| crystal | space group | theory | calculated energy gap [eV] |
|---|---|---|---|
| TiAlSi | P3$_{2}$12 | HISS | 0.00 |